an extra Y atom in amorphous InGaZnO4, charge +3, Fermi level at mid-gap, mean over cells' lowest sites | HSE06 on r²SCAN geometries (remark: not checked against measurements; a learned potential made the glass) | incorporation energy relative to an isolated Y atom: -12.90 eV
titanium nitride (TiN) [Fm-3m], fully relaxed (001)[100] shear deformation | DFT-r2SCAN | length of the most stretched Ti–N bond at 0% shear strain: 2.116 Å | length of the most stretched Ti–N bond at 1.4% shear strain: 2.116 Å | length of the most stretched Ti–N bond at 3.5% shear strain: 2.118 Å | length of the most stretched Ti–N bond at 7% shear strain: 2.124 Å | length of the most stretched Ti–N bond at 10.5% shear strain: 2.134 Å | length of the most stretched Ti–N bond at 14% shear strain: 2.151 Å
oxygen atom at a regular site near the amorphous Al2O3/amorphous In3GaZn2O8 interface, 2.1 Å into the amorphous Al2O3 from interface 2, total charge +1, reaction: O-H → H on another O, sought towards the channel's middle | r²SCAN + transition-state theory with a kT/h prefactor (remark: one path at one site in one model; not checked against measurements) | log10 of the forward rate constant (s⁻¹) from the ZPE-corrected barrier at 125 °C: 4.5 | log10 of the forward rate constant (s⁻¹) from the ZPE-corrected barrier at 400 °C: 8.2
the gas-phase dissociative ionization e⁻ + Si(CF3)2 → Si(CF3) + CF3⁺ + 2 e⁻ | CCSD(T)//ωB97X-D3(BJ) (remark: not checked against measurements) | thermochemical reaction threshold ΔE(0 K): 12.01 eV
interstitial B inside the layer in free-standing monolayer 2H-MoSe2 | DFT-HSE06 (remark: not checked against measurements) | E_form of the neutral defect relative to bulk α-B: 2.66 eV
hydroxylated m-ZrO2(-111), bridging OH coverage 4.5 nm⁻², reaction O-H* + Mo(NMe2)4 → O-Mo(NMe2)3* + HNMe2 (Mo(NMe2)4 = tetrakis(dimethylamido)molybdenum), cell footprint 1.33 nm², gas pressure set to 10 Pa | transition-state theory on rev-vdW-DF2//r²SCAN+rVV10 (remark: this method missed its lab check on sticking probabilities; a lower path may exist; includes a rearrangement of the surface; its electronic state is in doubt) | Ea(from adsorbed state, 250 °C) in the Arrhenius rate law: 0.31 eV | log10 of the forward rate constant from the adsorbed state (s⁻¹) at 250 °C: 9.4
InGaZnO4 (amorphous), Zn atom (neighbours O at 1.91, 1.95, 2.01 and 2.12 Å; nearest metal Ga at 3.06 Å; 6.27 Å from the defect) at an O vacancy (charge +1; the missing O was bonded to 2 Ga and 1 Zn; nearest metals Ga at 1.1 Å, Zn at 2.1 Å, Ga at 2.8 Å, Ga at 3.0 Å and Ga at 3.2 Å) | DFT-r2SCAN (remark: not checked against measurements; a learned potential made the glass; the isotropic part lacks core polarization; this form is never the stable one in HSE06) | isotropic value of the ⁶⁷Zn hyperfine A tensor: 8.3 MHz | ⁶⁷Zn hyperfine principal value (smallest in magnitude): 7.7 MHz | intermediate-magnitude principal value of the ⁶⁷Zn hyperfine tensor: 7.9 MHz | largest-magnitude ⁶⁷Zn A-tensor principal component: 9.2 MHz
polar Pca2₁ ZrO2 with cation-site Ta and anion-site N fractions of 3.12% and 1.56% respectively, zero external stress, random alloy modelled by one Zr31TaO63N SQS | r²SCAN+rVV10 (remark: not checked against measurements) | bulk modulus (Voigt–Reuss–Hill average): 212 GPa | modulus of rigidity (Hill average): 110 GPa
Al3Hf [I4/mmm], C on Al's site, the 2b Al site, D022 structure | DFT-PBEsol (remark: not checked against measurements) | formation energy above that of the most favorable C site, at the Al-rich extreme where the formation energy of a native defect falls to zero: 1.50 eV | formation energy above that of the most favorable C site, at the Hf-rich extreme where the formation energy of a native defect falls to zero: 0.77 eV | formation energy relative to the most stable C site, at the midpoint of the chemical potential range: 1.14 eV
the gas-phase protolysis SnCl4 + CH3OH → Sn(CH3O)Cl3 + HCl | ωB97M-V//ωB97X-D3(BJ) | Eckart-barrier tunneling enhancement factor at the highest saddle point at 100 °C: 1 | Eckart-barrier tunneling enhancement factor at the highest saddle point at 200 °C: 0.99 | Eckart-barrier tunneling enhancement factor at the highest saddle point at 300 °C: 0.99 | Eckart-barrier tunneling enhancement factor at the highest saddle point at 400 °C: 0.99
N/Cu(100) (single adatom) | transition-state theory on r²SCAN+rVV10 (remark: this method missed its lab check on barriers) | single-path hopping rate in the most favorable direction at 25 °C: 3.3e-17 s⁻¹ | single-path hopping rate in the most favorable direction at 100 °C: 2.7e-11 s⁻¹ | single-path hopping rate in the most favorable direction at 250 °C: 0.00015 s⁻¹ | single-path hopping rate in the most favorable direction at 400 °C: 0.82 s⁻¹
zinc sulfide (ZnS) [F-43m], (111) facet, S atom 0.58 Å below the topmost atom on the Zn-terminated face of a relaxed 18.7 Å thick (1×1) slab, opposite face S-terminated, cleaved between planes 2.34 Å apart | DFT-r2SCAN (remark: may depend on the slab's thickness) | vertical shift from the bulk lattice site (positive towards the vacuum): 0.11 Å | displacement parallel to the surface from the ideal bulk site: 0.00 Å | partial charge from Bader analysis: -0.93 e | nearest S–Zn separation: 2.277 Å
wurtzite Al0.75Sc0.25N with 2.08% Zn and 2.08% Si on the cation sublattice, σ = 0, Al34Sc12SiZnN48 SQS (one configuration), homogeneous P reversal, wurtzite → h-BN-like → inverted wurtzite | DFT (LDA) (remark: the same calculation in r2SCAN+rVV10 missed its lab check; real films switch at far lower fields) | theoretical intrinsic coercivity from the steepest slope of the polarization-reversal path, forward: 13.7 MV/cm | intrinsic coercive field from the maximum slope of the switching path, backward: 12.9 MV/cm
yttrium aluminum nitride (YAl3N4) [Cm], Ga(Y), ordered phase of the alloy | DD-RSH-CAM | zero-phonon energy for electron capture at a centre of charge +1: 3.52 eV | structural relaxation energy after a defect of charge +1 captures an electron: 0.91 eV | ⟨ħω⟩ (e⁻ capture, initial q = +1): 67 meV | lower bound on the HR factor for electron capture at charge +1: 13.7 | classical barrier for nonradiative electron capture in the +1 charge state: 1.87 eV | PL band maximum ħω_max for radiative capture of a CBM electron in charge state +1: 2.61 eV
gas-phase dissociation WCpH2 → WH2 + Cp | ωB97M-V//ωB97X-D3(BJ) (remark: not checked against measurements; a ground state's spin is unsure) | bond dissociation energy (BDE) at 0 K: 4.33 eV
breakup of surface-bound CH3OH into surface-bound CH3O and H fragments on (021)-oriented, Si-terminated C49 TiSi2 (crystal axes chosen so that a < c < b) | rev-vdW-DF2 (remark: not checked against measurements) | reaction energy with each species adsorbed separately: -1.46 eV
Ru(cyclo[CH2CHCHCHCHCH])(cymene) adsorbed on Ru(10-15), cymene: p-cymene | RPBE//rev-vdW-DF2 (remark: the same calculation in rev-vdW-DF2 missed its lab check) | ΔEf (vs. Ru(s), CH4(g), H2(g)): 16.26 eV
rutile TiO2 [P42/mnm], F on O's site, charge 0, spin 1/2, about Cs symmetry, nucleus: O with 3 Ti at 1.90 to 2.04 Å, 2.04 Å from the atom with the most spin | r²SCAN on HSE06 geometries (remark: in a test radical the isotropic part was over 25% off the all-electron value) | isotropic ¹⁷O hyperfine constant A_iso: 1.09 MHz | oxygen-17 anisotropic hyperfine constant b, defined by A∥ = a + 2b: -1.04 MHz
isolated neutral K–Pb atom pair, ΔE = E_pair − ΣE_atom, lowest electronic state identified | scalar-relativistic r²SCAN (remark: not checked against measurements) | pair potential V(r) at r = 0.3 Å: 8956.5 eV | pair potential V(r) at r = 0.35 Å: 6040.8 eV | pair potential V(r) at r = 0.4 Å: 4184.6 eV | pair potential V(r) at r = 0.45 Å: 2973.8 eV | pair potential V(r) at r = 0.5 Å: 2174.8 eV | pair potential V(r) at r = 0.6 Å: 1243.6 eV
gas-phase protolysis Pt(MeCp)(CH3)3 + HN(CH3)2 → Pt(N(CH3)2)(MeCp)(CH3)2 + CH4 | transition-state theory with Eckart tunneling on ωB97M-V//ωB97X-D3(BJ) (remark: this method missed its lab check on rates) | log10 of the per-collision reaction probability at 100 °C in the high-pressure limit: -32.1 | log10 of the per-collision reaction probability at 200 °C in the high-pressure limit: -26.8 | log10 of the per-collision reaction probability at 300 °C in the high-pressure limit: -23.2 | log10 of the per-collision reaction probability at 400 °C in the high-pressure limit: -20.6
reaction of the SiGe oxide model cluster GeF3-OSiH3 with HF and H3O⁺ in water that breaks the Ge–O bond, 3 more waters included explicitly, 1 mol dm⁻³ etchant with its components already associated, proceeds associatively | LC-ωPBE-D3(BJ)/SMD//B3LYP-D4 (remark: this method missed its lab check) | complexation free energy at 25 °C (reactant complex minus separated reactants): 43.6 kJ/mol | ΔG of the first intermediate (adduct) vs. separated reactants at 25 °C: 4.9 kJ/mol | relative Gibbs energy of TS2 (Ge-O formation and H transfer, 25 °C, separated reactants = 0): 15.2 kJ/mol | Gibbs free energy of the second intermediate (adduct) relative to the separated reactants at 25 °C: -7.1 kJ/mol | relative free energy ΔG of the adduct INT3 at 25 °C with the separated reactants as reference: -14.1 kJ/mol | ΔG of the product complex vs. separated reactants (25 °C): -7.6 kJ/mol
β-Si3N4 [P63/m], C on Si's site next to P on Si's site, charge 0, spin 1/2, about C1 symmetry, nucleus: N with 1 P at 1.54 Å and 1 Si at 1.66 Å, 2.51 Å from the atom with the most spin | DD-PBE0 on HSE06 geometries | ¹⁴N Fermi contact hyperfine constant: 14.8 MHz | axial part b of the ¹⁴N hyperfine interaction (A∥ = a_iso + 2b): 1.14 MHz | ¹⁴N nuclear quadrupole coupling constant: 2.15 MHz | net spin within the atom's Voronoi cell: 0.027 electrons
TiSi(210) surface reaction SiHI2* → SiI2* + H* (Si-terminated slab, cell edges b < c < a) | r²SCAN+rVV10//rev-vdW-DF2 (remark: not checked against measurements; a bond is so stretched that an adsorbate may be little more than its pieces) | reaction energy with each species adsorbed separately: 0.05 eV
H adsorbed on the Si-terminated (112) surface of tetragonal MoSi2 with 4.8 preadsorbed Cl atoms per nm², 1.24 nm² of surface per periodic cell | r²SCAN+rVV10//rev-vdW-DF2 (remark: the same calculation in rev-vdW-DF2 missed its lab check on clean surfaces) | ΔE_form, H2(g) reference: -0.32 eV | shift in adsorption energy vs. the clean surface (positive if weaker): 0.31 eV